Computed values

## Nb₂Zr₂Ge₃ [C2/m, #12], biaxially strained by +1.5% in the (001) plane
SevenNet-0 (machine-learned potential) results
strain energy per atom: 3.791 meV per atom
half-trace of the in-plane stress tensor (compression negative): 2.151 GPa

## Ga4NP3 [P3m1], +2% uniaxial strain along [1-100]
DFT (PBEsol) results
strain energy per atom: 2.572 meV per atom
axial stress under uniaxial loading (tensile positive): 2.347 GPa

## Hg₅Cu₄Mn [P4/mmm, #123], biaxially strained by +1.2% in the (001) plane
r2SCAN meta-GGA results
remark: doubtful
strain energy per atom: 1.377 meV per atom

## ordered Ba₁.₅Sr₁.₂₅Ca₀.₂₅Mg [C2/m, #12], biaxially strained by -1% in the (010) plane
r2SCAN meta-GGA results
remark: doubtful
strain energy per atom: 0.586 meV per atom

## GeSb₂Te₄ [R3̄m, #166], biaxially strained by +3% in the (0001) plane
r2SCAN meta-GGA results
remark: doubtful
strain energy per atom: 9.679 meV per atom

## Pd₆TiSc [P4/mmm, #123], biaxially strained by -1% in the (001) plane
PET-OMat-S (machine-learned potential) results
strain energy per atom: 2.113 meV per atom
half-trace of the in-plane stress tensor (compression negative): -2.224 GPa

## rock-salt CdS [Fm3̄m, #225], +3.6% biaxial (111) strain at constant perpendicular cell length
DFT-LDA results
strain energy per atom: 29.41 meV per atom
half-trace of the in-plane stress tensor (compression negative): 6.251 GPa

## Mo₂ZrO₈ [P3̄m1, #164], +2% [112̄0] uniaxial strain
rev-vdW-DF2 results
remark: doubtful: a reported test of magnetic order or of stability may not show what is said of it
strain energy per atom: 0.137 meV per atom

## ordered YSc₀.₅Al₀.₅N₂ [C2/m, #12], -1% [010] uniaxial strain
PET-MAD-S 1.6 (machine-learned potential) results
strain energy per atom: 0.982 meV per atom
axial stress under uniaxial loading (tensile positive): -2.669 GPa

## ordered Ti₀.₇₅Hf₀.₂₅C [Cmmm, #65], -3% biaxial (001) strain at constant perpendicular cell length
PET-OMat-S (machine-learned potential) results
strain energy per atom: 37.54 meV per atom
half-trace of the in-plane stress tensor (compression negative): -19.86 GPa

## SnAg₂BaSe₃Te [P1, #1], biaxially strained by -2% in the (001) plane
DFT (PBEsol) results
strain energy per atom: 3.441 meV per atom
half-trace of the in-plane stress tensor (compression negative): -0.948 GPa

## CoAuNa₂O₄ [Pm, #6], biaxially strained by -2% in the (100) plane
CHGNet 0.3.0 (machine-learned potential) results
strain energy per atom: 2.407 meV per atom
half-trace of the in-plane stress tensor (compression negative): -1.327 GPa